Formula; Space group; Case; Method; Remark; Result
triclinic C10H6Cl2N2S2; P-1; at 3 GPa; optB88-vdW; -; hole conductivity effective mass (directional harmonic mean) 3.738 m0
CuCoSnSe4; Imma; -; r²SCAN+rVV10; -; heat of formation -0.37 eV atom⁻¹
tetragonal Na2BaNb2O7; I4/mmm; -; evGW0@PBEsol; -; calculated VBM–CBM gap 3.40 eV
tetragonal Mo2P; I4/mcm; -; SG4; -; heat of formation -0.45 eV atom⁻¹
monoclinic Hg3Sn2Se2Te3; C2/m; -; PBEsol; without LO-TO splitting; highest-frequency Γ mode without LO–TO splitting 135 cm-1
cubic Sr2VPtO6; Fm-3m; -; HSE06; doubtful; DOS near EF (about ±0.2 eV) 0.149 states/eV per atom
tetragonal NbRhNi2; P4/mmm; -; PET-OMat-S (machine-learned potential); -; "C44 124.6 GPa; Poisson's ratio νH in the Hill approximation 0.312; polycrystalline longitudinal sound velocity 5.934 km s⁻¹; shear sound speed (polycrystalline) 3.102 km s⁻¹; θD from elastic constants 436.2 K"
tetragonal Nb2Co2GaBi; I-42d; -; MACE-MPA-0 (machine-learned potential); -; "C44 68.60 GPa; Poisson's ratio νH in the Hill approximation 0.317; polycrystalline longitudinal sound velocity 5.380 km s⁻¹; shear sound speed (polycrystalline) 2.786 km s⁻¹; θD from elastic constants 359.1 K"
rhombohedral Cd7S5SeTe; R3m; at 6 GPa; r2SCAN; -; "cell length a 3.849 Å; c 66.58 Å; theoretical density 6.726 g/cc; average nearest-neighbor distance 2.703 Å; d_min(Cd–first shell) 2.672 Å; largest Cd–ligand distance in the first coordination shell 2.926 Å"
rhombohedral Zn2HfSiO6; R3; -; RPA@r²SCAN; -; heat of formation -2.63 eV atom⁻¹
tetragonal Cu3P2; P42/nmc; -; HSE06; -; calculated VBM–CBM gap 0.00 eV
tetragonal CrPt3; I4/mmm; spins ferromagnetic; PBEsol; -; heat of formation -0.21 eV atom⁻¹